According to r2SCAN+rVV10, the (0001) surface of Mg2Ga2Se5 (P-3m1) (ending in Se over Ga) has a cleavage energy Ecl of 16.0 meV/Å² and a direction-averaged surface stress (tensile positive) of 0.1 N/m. At the r2SCAN meta-GGA level, the (001) TmAu₃ surface (Pmmn, No. 59) (outermost layer 2 Au, subsurface TmAu) shows a direction-averaged surface stress (tensile positive) of 2.1 N/m.